First-principles data

transition-state theory on ωB97M-V//r2SCAN+rVV10 run on α-cristobalite SiO₂(101) at a surface fluorine density of 4.9 nm⁻², ligand transfer F* + BBr3 → Br* + BFBr2, which hands Br to a top Si atom (originally bonded to 3 O and 1 F), 1.63 nm^2 surface supercell (remark: r2SCAN+rVV10 missed its lab check on barriers) finished: log10(rate/s⁻¹) per free site, from the gas at 1 Torr and 150 °C = -12.4, log10(rate/s⁻¹) per free site, from the gas at 1 Torr and 250 °C = -10.0, log10(rate/s⁻¹) per free site, from the gas at 1 Torr and 350 °C = -8.3, log10 of the rate constant (s⁻¹) from the adsorbed state at 150 °C = -4.9, log10 of the rate constant (s⁻¹) from the adsorbed state at 250 °C = -1.7, log10 of the rate constant (s⁻¹) from the adsorbed state at 350 °C = 0.5
ωB97M-V//ωB97X-D3(BJ) run on the gas-phase protolysis BCl3 + N2H4 → BCl2NHNH2 + HCl (remark: this method missed its lab check on activation energies) finished: ΔH‡(298 K) relative to separated reactants on the singlet surface = 1.6 kJ/mol
B2GP-PLYP-D3(BJ)//ωB97X-D3(BJ) run on gas-phase dissociative electron attachment e⁻ + i-C3F7OCH3 → CF3CF(O)CF3 + CH3⁻, parent molecule: heptafluoroisopropyl methyl ether (remark: not checked against measurements) finished: minimum energy thermochemically required for the reaction at 0 K = 3.73 eV
ωB97M-V//ωB97X-D3(BJ) run on the gas-phase ion-pair formation e⁻ + C2F5Cl → CF2ClCF2⁺ + F⁻ + e⁻, parent molecule: chloropentafluoroethane (remark: not checked against measurements) finished: minimum energy thermochemically required for the reaction at 0 K = 10.84 eV
LC-ωPBE-D3(BJ)/SMD//B3LYP-D4 with no outer waters run on [Cu(H₂O)₆]²⁺ + C₂H₃N₄⁻ = [Cu(C₂H₄N₄)(OH)(H₂O)₃]⁺ + 2 H₂O (aqueous), ligand, in any protonation state: 3-amino-1,2,4-triazole (remark: the same calculation in ωB97M-V/SMD missed its lab check; the method's mean absolute error on like measurements is 8.8 log units) finished: log10 of the association constant at 25 °C = 19.6
harmonic transition-state theory on rev-vdW-DF2 run on reaction AlCpCl* → Al(Cp)* + Cl* on Al-terminated Al3Ta(110) (remark: this method missed its lab check on barriers) finished: log10 of the forward rate constant in s⁻¹ at 200 °C = 9.0, log10 of the forward rate constant in s⁻¹ at 300 °C = 9.6, log10 of the forward rate constant in s⁻¹ at 400 °C = 10.0, log10 of the reverse reaction rate per site in s⁻¹ at unit coverages and 300 °C = 12.7
RPBE//r2SCAN+rVV10 run on otherwise H-terminated diamond (111) surface, reaction C2H2(g) → C2H2* (addition to dangling bonds; one C atom bonds to the bare site) at a bare C atom, H* on an C next to the site, 0.88 nm² cell (remark: r2SCAN+rVV10 missed its lab check on barriers) finished: activation barrier from the adsorbed state = 0.56 eV, transition state energy with respect to the isolated reactants = 0.59 eV, energy barrier of the reverse step = 0.80 eV, maximum uphill energy along the reaction pathway, from any state to any later one = 0.59 eV
ωB97M-V/SMD//B3LYP-D4 with no outer waters run on aqueous [Pt(C3H2O4)(H2O)2], square planar, singlet, ligand bound by 2 carboxyl O; ligand, in any protonation state: malonate (remark: a structure keeps a stray imaginary mode) finished: Wiberg bond order of the Pt–O(carboxyl) bond = 0.46, minimum Pt–water Wiberg bond order = 0.31, maximum Pt–OH₂ Wiberg bond index = 0.32